First-principles data

With r²SCAN+SOC, we obtain for LiCu$_4$Zn$_4$ (I4/mmm, #139) a volume of 12.5 Å³/atom.
With r²SCAN+D4, we obtain for a neutral Cu vacancy (site 2 of 2) in MgCu2P2O8 (P1) (26-atom cell) a total spin moment m$_s$ of the cell of 1 μB and a largest on-site spin moment of 0.834 μB.
Calculations on the (100) surface of Ag3In (I4/mmm) (8.3 Å film) with HSE06 yield a theoretical electronic band gap of 0.00 eV.
Calculations on a NbGa(001) slab (I4$_1$/amd, #141) (19.7 Å thick film) with PBEsol yield a surface formation energy of 2.44 J/m².
With r2SCAN, we obtain for W$_{Co}$ in cubic Laves phase TaCo$_2$ (on 1 of 16 sublattice sites) a substitution energy E$_{sub}$ of 0.51 eV.
With HSE12+SOC, we obtain for a Ga$_2$PSb(11$\bar{2}$0) slab (P3m1, #156) (10.2 Å thick film) an E$_{vac}$ − E$_{CBM}$ of 3.59 eV.
With MS0, we obtain for a neutral Ni vacancy (4-fold site) in SrNi2Sb2 (P4/nmm) (30-atom cell) a density of states within about 0.4 eV of the Fermi energy of 0.559 states/eV per atom.
Calculations on Na$_{Ca}$ in CaScSe$_2$ (P4/mmm, #123) (on 1 of 8 sublattice sites) with PBEsol yield a substitution energy E$_{sub}$ of 1.11 eV.